Computed values

Q: What does MACE-MPA-0 (machine-learned potential) give for L12 TiPt3 in Pm-3m (-1.2% biaxial strain in the (001) plane)?
A: The energy relative to the unstrained structure is 5.355 meV per atom and the mean in-plane stress σ∥ (positive = tensile) is -4.798 GPa.

Task: estimate the PET-MAD-S 1.6 (machine-learned potential) result for NiPdGe2 in P2_1/m, no. 11 (biaxially strained by -0.5% in the (001) plane).
Answer: energy relative to the unstrained structure 0.415 meV per atom and mean in-plane stress σ∥ (positive = tensile) -0.905 GPa